Computed values

Al2SbP [P-4m2] by DFT-LDA (remark: doubtful: it includes the strain energy of another functional's geometry) -> mixing enthalpy with respect to F-43m AlP and F-43m AlSb 69.46 meV atom⁻¹